Computed values

formula & space group & system & functional & remark & result \\
\hline
wurtzite MgTe & P63mc & - & PBE+D3(BJ) & - & lowest optical phonon at the zone centre (negative if imaginary) 34.95 cm⁻¹; mean electronic relative permittivity 5.560; long-wavelength refractive index (mean over directions) 2.358; birefringence (extraordinary less ordinary index) 0.026 \\
BaSrPb2O6 & Fm-3m & - & MACE-MPA-0 (machine-learned potential) & - & lowest optical phonon at the zone centre (negative if imaginary) -185.2 cm⁻¹ \\
ceria (CeO₂) & No. 225 & +1% uniaxial strain parallel to [110] & PBE & - & lowest optical phonon at the zone centre (negative if imaginary) 249.2 cm⁻¹ \\
cubic gallium phosphide & - & +2% [110] uniaxial strain, lateral dimensions fixed & PBEsol & - & lowest optical phonon at the zone centre (negative if imaginary) 344.0 cm⁻¹ \\
CdCl2-type manganese(II) chloride & - & using the CdCl₂ cell parameters & vdW-DF-C09 & - & lowest optical phonon at the zone centre (negative if imaginary) 141.9 cm⁻¹ \\
cubic O₆RbRe₂ & No. 227 & - & PET-OMat-S (machine-learned potential) & - & lowest optical phonon at the zone centre (negative if imaginary) -86.87 cm⁻¹ \\
cinnabar (mercury sulfide) & No. 154 & biaxially strained by -2% in the (0001) plane & revPBE+D3(BJ) & - & lowest optical phonon at the zone centre (negative if imaginary) 35.46 cm⁻¹ \\
orthorhombic CoCu₃ & No. 67 & - & EAM (force field) & - & lowest optical phonon at the zone centre (negative if imaginary) -78.49 cm⁻¹ \\
tetragonal Mg₃SSe₂ & No. 119 & - & optB88-vdW & - & lowest optical phonon at the zone centre (negative if imaginary) 73.70 cm⁻¹ \\
Ga2Al3N5 & R3m & - & SevenNet-l3i5 (machine-learned potential) & - & lowest optical phonon at the zone centre (negative if imaginary) 93.62 cm⁻¹ \\
triclinic As₅O₁₂P₃ & No. 1 & - & SevenNet-0+D3(BJ) (machine-learned potential) & doubtful: it relaxed to a cell whose proportions differ from the given one's by over 8% & lowest optical phonon at the zone centre (negative if imaginary) 16.70 cm⁻¹ \\
Hf2Ru5N7 & C2/m & - & PET-OMAD-S (machine-learned potential) & - & lowest optical phonon at the zone centre (negative if imaginary) -314.4 cm⁻¹ \\
orthorhombic Si₃Sn & No. 42 & +3% [001] uniaxial strain, lateral dimensions fixed & PBEsol & - & lowest optical phonon at the zone centre (negative if imaginary) 95.79 cm⁻¹ \\
SSeW & - & sheet & PET-OMAD-S (machine-learned potential) & - & lowest optical phonon at the zone centre (negative if imaginary) 196.2 cm⁻¹ \\
orthorhombic platinum diarsenide & No. 58 & - & PET-OMat-S (machine-learned potential) & - & lowest optical phonon at the zone centre (negative if imaginary) 88.70 cm⁻¹ \\
tetragonal CsHf₂P₂ & No. 139 & - & PET-OMat-S (machine-learned potential) & - & lowest optical phonon at the zone centre (negative if imaginary) 12.32 cm⁻¹ \\
tetragonal CuNaSe & No. 129 & -1% uniaxial strain parallel to [110] & PBEsol & - & lowest optical phonon at the zone centre (negative if imaginary) 51.54 cm⁻¹ \\
BaSr2MgGe2O8 & P-3m1 & on the lattice of BaSr2MgSi2O8 & r2SCAN & - & lowest optical phonon at the zone centre (negative if imaginary) -66.75 cm⁻¹ \\
sinoite (disilicon dinitride oxide) & - & biaxially strained by +2% in the (001) plane & MACE-MPA-0 (machine-learned potential) & - & lowest optical phonon at the zone centre (negative if imaginary) 174.0 cm⁻¹ \\
tetragonal MoO₁₂W₃ & No. 75 & - & MACE-MPA-0 (machine-learned potential) & - & lowest optical phonon at the zone centre (negative if imaginary) -100.5 cm⁻¹ \\
orthorhombic CuPd₃ & No. 65 & - & EAM (force field) & - & lowest optical phonon at the zone centre (negative if imaginary) 75.22 cm⁻¹ \\
tetragonal Ge₄SeTe₃ & No. 123 & - & MACE-MPA-0 (machine-learned potential) & - & lowest optical phonon at the zone centre (negative if imaginary) -99.14 cm⁻¹ \\
tellurium-I & - & biaxially strained by +0.8% in the (0001) plane & r2SCAN+D3(BJ) & - & lowest optical phonon at the zone centre (negative if imaginary) 87.47 cm⁻¹ \\
cubic magnesium metastannate & No. 221 & - & CHGNet 0.3.0 (machine-learned potential) & - & lowest optical phonon at the zone centre (negative if imaginary) -342.9 cm⁻¹ \\
AuCuSn2 & P-3m1 & - & PBEsol & - & lowest optical phonon at the zone centre (negative if imaginary) 84.05 cm⁻¹ \\
orthorhombic CsLiO & No. 63 & - & PBEsol & - & lowest optical phonon at the zone centre (negative if imaginary) 55.42 cm⁻¹; mean electronic relative permittivity 3.078; long-wavelength refractive index (mean over directions) 1.754 \\
hexagonal C₂NbV & No. 187 & -3% biaxial strain parallel to (0001), zero out-of-plane strain & PBEsol & - & lowest optical phonon at the zone centre (negative if imaginary) 231.0 cm⁻¹ \\
Pd6GeSi2 & P-6 & - & MACE-MPA-0 (machine-learned potential) & - & lowest optical phonon at the zone centre (negative if imaginary) 55.75 cm⁻¹ \\
α-lead(II) oxide & - & -1.5% biaxial strain parallel to (001), zero out-of-plane strain & LDA & - & lowest optical phonon at the zone centre (negative if imaginary) 93.20 cm⁻¹ \\
orthorhombic C₃GeSn₄ & No. 38 & - & PET-MAD-S 1.6 (machine-learned potential) & - & lowest optical phonon at the zone centre (negative if imaginary) 54.25 cm⁻¹ \\
Al₄SSe₂Te & - & sheet, uniaxially strained in-plane by +1%, normal to a shortest lattice vector & PET-OMAD-S+D3(BJ) (machine-learned potential) & - & lowest optical phonon at the zone centre (negative if imaginary) 42.40 cm⁻¹ \\
orthorhombic O₄SiSn & No. 65 & +2.4% biaxial strain parallel to (001), zero out-of-plane strain & PBEsol & - & lowest optical phonon at the zone centre (negative if imaginary) 158.4 cm⁻¹ \\